Simulation summary

HSE06 on r²SCAN+rVV10 geometries run on (Zn, Hf)-codoped w-AlN with Zn on 8.33% and Hf on 8.33% of cation sites, zero stress, single Al40Zn4Hf4N48 SQS, lowest-energy unconstrained switching path found, 48 f.u. reversed (remark: not checked against measurements) finished: polarization switching barrier = 79.6 meV per formula unit
GGA-PBEsol run on La2AuP2O (C2/m), r2SCAN structure, axes b < c < a (remark: its Fermi surface is small, so slight doping could change this greatly; it has a gap, or nearly one, in some functional, so may be no metal) finished: resistivity scaling figure of merit ρλ (constant-λ approximation, from orientation-averaged σ) = 157 ×10⁻¹⁶ Ω m²
r²SCAN+rVV10 run on AlMe2Cl adsorbed on bare monoclinic HfO2(001), molecular adsorption, coverage 0.95 nm⁻² (remark: the surface is metastable, as it has a lower form; a bond of the surface opens) finished: surface preparation energy (distortion to the adsorption geometry) = 0.89 eV, E(adsorbate in adsorbed geometry) − E(relaxed free adsorbate) = 1.24 eV, interaction energy (E_int) of the distorted fragments, adsorbate and surface = -5.49 eV, E_c^nl contribution to E_ads = -0.39 eV
transition-state theory on optB88-vdW//r²SCAN+rVV10 run on amorphous Si3N4 with 4.3 NH2 and 4.3 NH per nm², reaction Ru(tmm)(CO)3 → Ru(tmm)(CO)2* + CO (Ru(tmm)(CO)3 = tricarbonyl(trimethylenemethane)ruthenium) at a full inhibitor layer of benzotriazole (bound by benzotriazole + NH2* → C6H4N3* + NH3; 3.4 per nm²), less one molecule per cell,, 1.16 nm² cell, gas at 10 Pa (remark: not checked against measurements; an unconfirmed saddle; its edge-sharing tetrahedra may be unusually reactive; one patch of a glass that a learned potential made; the slab has a lower form; with estimated vibrations) finished: log₁₀ of the net reaction rate per surface site (s⁻¹) at 150 °C, side reactions ignored = -10.5, log₁₀ of the net reaction rate per surface site (s⁻¹) at 250 °C, side reactions ignored = -8.5, log₁₀ of the net reaction rate per surface site (s⁻¹) at 350 °C, side reactions ignored = -7.2
ωB97M-V/C-PCM//B3LYP-D4 run on aqueous cleavage of the Si-N bond of Si(OH)3-NH2 (a cluster model of silicon nitride) by water (helped by NH4⁺), 1 M etchant, 3 more waters treated explicitly, associative channel (remark: this method missed its lab check; the change with temperature is unreliable; ωB97M-V's Si-N barriers are far below those from measured etch rates) finished: lg(k/s⁻¹) per bond from Eyring theory at 80 °C and c(etchant) = 1 mol/L = 5.0
optB88-vdW//rev-vdW-DF2 run on H(ads) on RuAl(100) (Al termination, F precoverage 13.0 nm⁻²), A = 1.07 nm² (remark: the same calculation in rev-vdW-DF2 missed its lab check on clean surfaces; the surface itself rearranges) finished: H2(g)-referenced formation energy = -0.33 eV, adsorption energy relative to that on the clean surface (positive = destabilized) = -0.08 eV
LAK on r²SCAN geometries run on Ga2O3 in the amorphous phase, Ga atom (neighbours O at 1.83, 1.86, 1.88 and 1.95 Å; nearest metal Ga at 3.00 Å; 1.92 Å from the defect) at an O vacancy (charge +2; the missing O was bonded to 4 Ga; nearest metals Ga at 1.9 Å, Ga at 2.1 Å, Ga at 2.4 Å, Ga at 2.6 Å and Ga at 3.1 Å) (remark: such values missed their lab check; a learned potential made the glass) finished: ⁷¹Ga quadrupolar coupling constant C_Q = -25.3 MHz, EFG asymmetry parameter η = 0.68
harmonic transition-state theory on optB88-vdW//rev-vdW-DF2 run on elementary step H2* → 2H* on the Ir(211) surface (remark: the same calculation in rev-vdW-DF2 missed its lab check on barriers; it probably has a faster way to split; the saddle is mainly another motion than the bond's breaking) finished: log10(k_f/s⁻¹) at 200 °C = 10.1, log10(k_f/s⁻¹) at 300 °C = 10.3, log10(k_f/s⁻¹) at 400 °C = 10.5, base-10 logarithm of the per-site reverse rate constant in s⁻¹ at 300 °C and unit coverages = 1.5, log10 of the reactive sticking probability at 300 °C = -1.1
harmonic transition-state theory on RPBE//rev-vdW-DF2 run on the reaction CHCHO* → HCO* + CH* on Cu(111) finished: log10(k_f/s⁻¹) at 200 °C = -6.9, log10(k_f/s⁻¹) at 300 °C = -3.5, log10(k_f/s⁻¹) at 400 °C = -1.0, base-10 logarithm of the per-site reverse rate constant in s⁻¹ at 300 °C and unit coverages = 10.7
ωB97M-V//ωB97X-D3(BJ) run on reaction GeH2(OH)(g) + e⁻ → GeH(OH)⁺(g) + H⁻(g) + e⁻ (remark: not checked against measurements) finished: E_th (thermochemical, 0 K) = 9.98 eV
HSE06 + Boltzmann transport with a constant mean free path run on Nb3Si (I-4), at the r2SCAN equilibrium geometry (remark: not checked against measurements) finished: three-axis average of the transverse orbital MR at a field-mean free path product of 100 T nm = 4.5 %, three-axis average of the transverse orbital MR at a field-mean free path product of 1000 T nm = 100 %, orbital Δρ/ρ (B ∥ I, three-axis average, Bℓ = 100 T nm) = 1.5 %, orbital Δρ/ρ (B ∥ I, three-axis average, Bℓ = 1000 T nm) = 24 %
r²SCAN-D4//rev-vdW-DF2 run on solid Sn(C7H15N2O)2 (C7H15N2O has SMILES CN(C)C([O-])=NC(C)(C)C), P-1 phase, molecular solid, 2 formula units in each primitive cell (remark: the same calculation in rev-vdW-DF2 missed its lab check on differences between like compounds; melting and decomposition are ignored; this method overstates metal-organics' vapor pressures, on average over tenfold) finished: log10 of the 25 °C saturation vapor pressure in Pa = -1.0, log10 of the 75 °C saturation vapor pressure in Pa = 1.7, log10 of the 125 °C saturation vapor pressure in Pa = 3.7, log10 of the 175 °C saturation vapor pressure in Pa = 5.3, subl. temp. (VP = 1 mmHg) = 357 K
transition-state theory on rev-vdW-DF2//r²SCAN+rVV10 run on amorphous SiO2 surface bearing 4.1 OH groups per nm², reaction O-[C3H9Si]* + Hf(OtBu)4 → O-Hf(OtBu)3* + [C3H9Si]OtBu (Hf(OtBu)4 = tetrakis(tert-butoxo)hafnium) at a full inhibitor layer of (dimethylamino)trimethylsilane (bound by SiMe3(NMe2) + H* → SiC3H9* + C2H7N; 2.8 per nm²), less one molecule per cell,, 1.45 nm² periodic slab, gas held at 10 Pa (remark: not checked against measurements; one patch of a glass that a learned potential made; the slab has a lower form; with estimated vibrations) finished: base-10 logarithm of the unimolecular rate constant from the adsorbed state in s⁻¹ at 250 °C = -19.8
BEEF-vdW on rev-vdW-DF2 geometries run on bare W(110) substrate, ordered monolayer of the carboxylic acid C7H6O2 (R-COOH → RCOO* + ½ H2, R = phenyl), Γ = 3.54 molecules nm⁻², 1/cell (remark: this kind of calculation missed its lab check; such changes were mostly too negative; a carboxylate has bent over, and binds through its carbon too) finished: overlayer-induced change in work function ΔW = -0.55 eV
RPBE//rev-vdW-DF2 run on MoO(HCl)(NH)Cl2 adsorbate on the mixed molybdenum/nitrogen termination of beta-Mo2N(001) (remark: the same calculation in rev-vdW-DF2 missed its lab check; some starts fell apart, so it may be short-lived) finished: ΔE_form, energy zero set by solid Mo and HCl, NH3, H2O and H2 gases = -3.50 eV
r²SCAN run on amorphous In-Ga-Zn oxide (In:Ga:Zn = 2:2:1), O atom (bonded to 3 In and 1 Zn at 2.06 to 2.19 Å), defect-free, quenched sample 5 (remark: such values missed their lab check; a learned potential made the glass; the sign means little, as η is near 1) finished: C_Q (e²qQ/h) of ¹⁷O = -2.66 MHz, EFG asymmetry parameter η = 0.92
rev-vdW-DF2 run on outward nitrogen transport at the (110)-oriented molybdenum surface, most weakly bound atom of a 10.7 atoms/nm² N adlayer (6 per cell), the rest remaining adsorbed, from its most stable site at a depth of 2.15–4.3 Å to its most stable subsurface site within 2.15 Å of the surface (remark: not checked against measurements; a whole plane shifted sideways, so it may depend on the slab's size) finished: E_a (overall, without ZPE) = 1.11 eV, ΔZPE‡ = -0.02 eV, prefactor of the rate constant at 300 °C = 7.1e+12 s⁻¹
RPBE on r²SCAN geometries run on Mo substituting for Ta in amorphous TaN, averaged over the different sites (remark: not checked against measurements; a learned potential made the glass) finished: substitutional formation energy referenced to bulk Mo and bulk Ta = 1.11 eV
r²SCAN + Landauer transport run on asymmetric 51.7° grain boundary (6 -8 5)/(2 0 -1) (Σ25) in fcc Rh (remark: this method missed its lab check) finished: Sharvin-corrected specific resistance = 0.432 fΩ m², mean electron reflectivity seen from the (6 -8 5) grain = 48.7 %, mean electron reflectivity seen from the (2 0 -1) grain = 51.0 %, G/A (Landauer) = 1.153 ×10¹⁵ S/m²
r²SCAN+rVV10 run on a-BN (sp²), one NH3 molecule, single-cell bottleneck in a ring containing 6 boron and 6 nitrogen atoms, center-to-nearest-atom distance 1.88 Å in the pristine glass, closest approach 1.82 Å between H and N, evaluated at the transition state (remark: the glass is a bond-switching model; for the intact gas, which may also react with the glass; a lower path may be missing) finished: largest harmonic wavenumber of the guest species with the host immobilized = 3640 1/cm, ω_harm of the guest (2nd highest mode, fixed host) = 3590 1/cm, 3rd highest guest harmonic frequency in the frozen-host approximation = 3450 1/cm, rigid-host harmonic frequency ω of guest mode 4 (in descending order of frequency) = 1680 1/cm, rigid-host harmonic frequency ω of guest mode 5 (in descending order of frequency) = 1570 1/cm, rigid-host harmonic frequency ω of guest mode 6 (in descending order of frequency) = 1120 1/cm
ωB97X-D3(BJ) run on gaseous POF2⁻, singlet, anion of: difluorooxophosphorus finished: harm. freq. (mode 1/6, ascending) = 326 1/cm, harm. freq. (mode 2/6, ascending) = 347 1/cm, harm. freq. (mode 3/6, ascending) = 475 1/cm, harm. freq. (mode 4/6, ascending) = 625 1/cm, harm. freq. (mode 5/6, ascending) = 694 1/cm, harm. freq. (mode 6/6, ascending) = 1204 1/cm
scalar-relativistic r²SCAN run on an isolated pair of neutral Ar and Sn atoms, lowest electronic state found finished: E_HOMO at R = 1.2 Å = -3.73 eV, E_HOMO at R = 1.3 Å = -3.69 eV, E_HOMO at R = 1.4 Å = -3.66 eV, E_HOMO at R = 1.5 Å = -3.65 eV, E_HOMO at R = 1.6 Å = -3.66 eV, E_HOMO at R = 1.8 Å = -3.73 eV
transition-state theory on HSE06-D3(BJ)//r²SCAN+rVV10 run on amorphous TiO2 surface bearing 4.1 OH groups per nm², reaction Ru(tmm)(CO)3 → Ru(tmm)(CO)2* + CO (Ru(tmm)(CO)3 = tricarbonyl(trimethylenemethane)ruthenium) at a full inhibitor layer of 3-hexyne (bound by hexyne + H* → C6H11*; 2.7 per nm²), 1.46 nm² periodic slab, gas held at 10 Pa (remark: not checked against measurements; no saddle was found; one patch of a glass that a learned potential made; the products lie above the transition state; with estimated vibrations) finished: log₁₀ of the net reaction rate per surface site (s⁻¹) at 150 °C, side reactions ignored = -23.0, log₁₀ of the net reaction rate per surface site (s⁻¹) at 250 °C, side reactions ignored = -18.5, log₁₀ of the net reaction rate per surface site (s⁻¹) at 350 °C, side reactions ignored = -15.5
HSE06 on r²SCAN+rVV10 geometries run on a 3-layer stack of MoSe2 in AbA BcB AbA stacking, sites lettered from the bottom, anions in capitals, in an applied vertical field D/ε0, positive upward, atoms held fixed, steps are vacuum above minus below, without the applied field's own drop (remark: not checked against measurements) finished: step in electrostatic potential at an applied E-field of -2 V nm⁻¹ = -3318.5 mV, step in electrostatic potential at an applied E-field of 0 V nm⁻¹ = 0.0 mV, step in electrostatic potential at an applied E-field of 2 V nm⁻¹ = 3318.5 mV